A surface Cu atom (bonded to H and 9 Cu, and to Ge of the adsorbate; 0.1 Å above the adsorbate-free surface's top heavy atom; one of 2 alike) beside reacted Ge2H6 (split into Ge2H5 (on Cu) and H (on Cu)) on bare Cu(111) (coverage 1.14 per nm²) was studied in r²SCAN+rVV10 (remark: other products may be lower), where its bond length d(Cu-H) equals 1.75 Å, its min. Cu-Cu bond distance equals 2.48 Å, its d_max(Cu–Cu) equals 2.66 Å and its surface–adsorbate Cu–Ge bond length equals 2.46 Å.